PBE predicts that rocksalt OZn (Fm-3m) has a G_Hill of 61.56 GPa, an E_Hill of 164.3 GPa, a C11 of 219.6 GPa, a C12 of 138.5 GPa, a C44 of 81.42 GPa and a ν (Hill average) of 0.335. As measured, OZn (P63mc) has a shear modulus of 45.6 GPa (ceramic, pore-free) and a Young's modulus of 123.5 GPa (bulk reference value, conventional grain size). As measured, OZn (zincite, P63mc) has a Poisson's ratio of 0.357 (polycrystal, 298 K, 99% dense, ultrasonic interferometry). PBEsol gives the (110) surface of rock-salt InN (Fm-3m) (11.5 Å film) a density of states N(E) averaged over approximately EF ± 0.2 eV of 0.172 states/eV per atom. PBE predicts that the point defect V_C^{×} in B1 CTa (C-rich case, periodic cell with 32 atoms) has a ΔEf of 0.6 eV. r²SCAN predicts that CsCl-type AuMg has a density of states N(E) averaged over approximately EF ± 0.4 eV of 0.266 states/eV per atom.